Simulation summary

Formula	Theory	Remark	BDE_298 [kJ mol⁻¹]	ΔS_rxn at 298 K and 1 bar [J/(mol K)]
gas-phase reaction AlMeCl2 → AlCl2 + Me	PBE0-D3(BJ)	not checked against measurements	336.8	151